First-principles data

r2SCAN+rVV10 gives SrCd$_{2}$As$_{2}$ (P$\bar{3}$m1, No. 164) an incompressibility of 55 GPa.

DFT-r2SCAN gives Ca$_{3}$C$_{3}$Se (P$\bar{6}$m2, No. 187) an incompressibility of 63 GPa.

DFT-PBEsol gives ordered Ta$_{0.5}$Nb$_{0.5}$V$_{8}$N$_{9}$ (P$\bar{6}$m2, No. 187) an incompressibility of 358 GPa.

DFT-r2SCAN predicts that Ta5B2C4 (P-6m2) has an incompressibility of 333 GPa.

DFT-r2SCAN gives ordered Ta$_{0.75}$Nb$_{0.25}$N (P$\bar{6}$m2, No. 187) an incompressibility of 354 GPa.

DFT-r2SCAN gives Zr4Rh2B11 (R-3m) an incompressibility of 251 GPa.

DFT-r2SCAN gives WNi$_{3}$P$_{12}$ (R$\bar{3}$, No. 148) an incompressibility of 129 GPa.

DFT-r2SCAN gives ScPtIn (P$\bar{6}$2m, No. 189) an incompressibility of 120 GPa.

r2SCAN+rVV10 gives Cs$_{2}$Sc$_{18}$S$_{21}$ (P$\bar{6}$2m, No. 189) an incompressibility of 75 GPa.

DFT-r2SCAN gives K$_{2}$TiO$_{3}$ (Cmcm, No. 63) an incompressibility of 62 GPa.

DFT-r2SCAN gives La$_{7}$In$_{3}$O$_{2}$ (I4/mmm, No. 139) an incompressibility of 60 GPa.

DFT-r2SCAN gives LiSn4S8 (F-43m) an incompressibility of 47 GPa.